Formula  Space group  Case  Functional  Remark  Result
Ni₂CrMn₅Mo₄  #12  -  GGA-PBEsol  -  lowest zone-center optical phonon frequency (negative if imaginary) 100.3 cm⁻¹
C₄H₁₂Si  #62  at 8 GPa  rVV10  -  electron band mass 0.61 mₑ
chalcopyrite CdGeAs2  I-42d  +0.75% biaxial strain in the (110) plane  GGA-PBEsol  -  cell volume per atom 25.2 Å^3/atom
MgCd4SSe4  R3m  -  PET-OMat-S (machine-learned potential)  -  lowest zone-center optical phonon frequency (negative if imaginary) 24.90 cm⁻¹
tetrachloromethane  #121  -  LDA+SOC  -  electron band mass 2.11 mₑ
TiHf₂Se₄Te₂  #8  -  r2SCAN+D3(BJ)  -  cell volume per atom 26.1 Å^3/atom
SrCaHf2O6  P4/mmm  -  LDA  doubtful: it includes the strain energy of another functional's geometry  E_f -3.78 eV atom⁻¹
Ga₄NiCo₂Y  #166  -0.5% uniaxial strain along [0001]  r2SCAN+rVV10  -  cell volume per atom 14.6 Å^3/atom
NiAu₆V  #123  -  MACE-MPA-0 (machine-learned potential)  -  compression modulus 130 GPa
FePb2SeTe2  C2/m  -  PBEsol+DMFT  -  largest paramagnetic-state d-shell local moment at long times 2.833 Bohr magnetons; largest equal-time local magnetic moment of any d shell 2.972 Bohr magnetons
Al₇Ti  #225  +2% biaxial strain in the (001) plane  PET-OMat-S (machine-learned potential)  -  cell volume per atom 16.6 Å^3/atom
AlFeCr  #107  -  SevenNet-l3i5 (machine-learned potential)  doubtful: it relaxed to a cell whose proportions differ from the given one's by over 8%  E_f -0.25 eV atom⁻¹
Zn₂SrO₃  #71  -  SevenNet-0 (machine-learned potential)  -  lowest zone-center optical phonon frequency (negative if imaginary) 92.66 cm⁻¹
ThNa₂As₂  #164  on the lattice of Na2ThP2  GGA-PBEsol  -  elastic tensor component C33 85.27 GPa; elastic tensor component C44 29.28 GPa; VRH Poisson's ratio 0.300; polycrystalline longitudinal elastic wave velocity vl 4.205 km/s; shear sound speed (polycrystalline) 2.249 km/s; Debye temperature ΘD from the average sound velocity 259.2 K
NpSbSe  P4/nmm  -  r²SCAN  -  density of states N(E) averaged over approximately EF ± 0.2 eV 0.165 states/eV per atom; spin polarization near the Fermi level 84.04 %; highest spin moment of any atom 3.758 Bohr magnetons
trilithium arsenate  #218  +1.5% biaxial strain in the (001) plane  HSE06+BSE  -  lowest direct exciton binding energy 1.053 eV; 589 nm reflectivity 7.860 %; refractive index at 589 nm 1.779
ordered IrRh₂Al₁.₅Ga₁.₅  #47  +0.8% uniaxial strain along [100]  r²SCAN  -  computed band gap Eg 0.00 eV
C₂₆H₁₀F₂N₄S₂  #2  at 3 GPa  LDA  -  electron band mass 0.90 mₑ
MnNi5Ga6  Immm  -  HSE  not the ground state; doubtful: it relaxed to a cell whose proportions differ from the given one's by over 8%  density of states N(E) averaged over approximately EF ± 0.4 eV 0.266 states/eV per atom; spin polarization near the Fermi level -8.61 %; highest spin moment of any atom 4.096 Bohr magnetons
C₂H₆Zn  #14  at 4 GPa  HSE06+D3  -  computed band gap Eg 5.18 eV
LaBaS₂H  #129  -  r²SCAN  -  computed direct band gap 0.498 eV
ordered Cs₂Rb₀.₅K₀.₅Sb  #187  -  PET-MAD-S 1.6 (machine-learned potential)  -  cell volume per atom 52.7 Å^3/atom
Cu₃Ag₂Ru  #156  -  MS-PBEl  doubtful: it includes the strain energy of another functional's geometry  E_f 0.24 eV atom⁻¹
MnBeTe₂  #122  on the lattice of BeZnTe2  GGA-PBEsol  -  density of states N(E) averaged over approximately EF ± 0.2 eV 0.103 states/eV per atom; spin polarization near the Fermi level -20.58 %; highest spin moment of any atom 4.182 Bohr magnetons